Calculated properties

4-atom Au nanocluster on the CH3-capped Si(111) surface, one CH3 per top Si atom, lowest form found, unreacted with the surface
functional: HSE06+D3(BJ)//r2SCAN+rVV10
remark: the same calculation in r2SCAN+rVV10 missed its lab check; may include a change of the surface itself; rests on an intact structure that is metastable against reacting with the surface
mean adsorption energy per atom relative to free atoms (positive = exothermic): 1.74 eV
binding energy relative to separate adsorbed clusters of 2 and 2 atoms (positive if bound): 1.18 eV